Simulation summary

* ordered CaCl1.5Br0.5 (P-6m2): PBEsol+D3(BJ) (remark: without LO-TO splitting) highest Γ-point phonon frequency 305 cm-1
* Sr2ZrTiO6 (P4/mmm): SevenNet-0 (machine-learned potential) (remark: without LO-TO splitting) highest Γ-point phonon frequency 745 cm-1
* Cs2FCl (R-3m), +2.4% biaxial strain in the (0001) plane: DFT (PBEsol) (remark: without LO-TO splitting) highest Γ-point phonon frequency 164 cm-1
* HfSSe (P3m1), +3% uniaxial strain parallel to [0001]: optB88-vdW (remark: without LO-TO splitting) highest Γ-point phonon frequency 295 cm-1
* TiBiAl2O6 (R3): CHGNet 0.3.0 (machine-learned potential) (remark: without LO-TO splitting) highest Γ-point phonon frequency 613 cm-1
* BC8 tin: r2SCAN meta-GGA (remark: without LO-TO splitting) highest Γ-point phonon frequency 172 cm-1; vs measured: Sn (β-Sn, I41/amd): highest zone-centre phonon = 132.5 cm⁻¹ (Γ5 mode, neutron scattering)
* CoSb6Te2 (P-62m): DFT-LDA (remark: without LO-TO splitting) highest Γ-point phonon frequency 161 cm-1
* ordered Hf0.5Ti0.5O2 (Cm): DFT (PBEsol) (remark: without LO-TO splitting) highest Γ-point phonon frequency 869 cm-1
* In2GaAs3 (I-4m2): DFT (PBE) (remark: without LO-TO splitting) highest Γ-point phonon frequency 231 cm-1
* InGaN2 (P3m1): GFN1-xTB (tight binding) (remark: without LO-TO splitting) highest Γ-point phonon frequency 466 cm-1
* GaAlAsSb (Pmm2), (001) biaxial strain, ε = -2%: DFT (PBE) (remark: without LO-TO splitting) highest Γ-point phonon frequency 345 cm-1
* Na2BaNCl (P4/mmm): DFT (PBEsol) (remark: without LO-TO splitting) highest Γ-point phonon frequency 385 cm-1